First-principles data

According to r2SCAN+D3(BJ), the (110) surface of LiCdBO3 (lithium cadmium borate) (No. 2) (8.8 Å film) (remark: doubtful: it includes the strain energy of another functional's geometry) has a surface energy per unit area of 1.17 J/m^2.

At the PBEsol+D3 level, the Al2Ga2NP3 (11-20) surface (No. 156) (5.5 Å film) shows a calculated bandgap energy of 1.25 eV.

According to SevenNet-0 (machine-learned potential), a Pb_Ag center in Cu2AgPt9 (No. 123) (1 in 4) has a substitution energy E_sub of -0.67 eV.

At the r²SCAN level, a Pb_Al center (site 2 of 2) in ordered AlP0.5Sb0.5 (No. 26) (1 in 16) shows a substitution energy E_sub of 1.65 eV.